DFT-PBEsol predicts that CsRbH2Te2 (space group Pm) (1 + 1 superlattice) has a ΔH_f of -0.5 eV/atom.
DFT-PBEsol predicts that CoPdPt₆Si₂Ge₂ (space group Pm) (1 + 1 superlattice) has a ΔH_f of -0.5 eV/atom.
DFT (r2SCAN) gives Ag₂SnAsP (space group P2/m) (1 + 1 superlattice) a ΔH_f of 0.1 eV/atom.
PET-OMat-S (machine-learned potential) gives B₂SbP (space group Pmc2₁) an atomic volume of 15 Å³ per atom.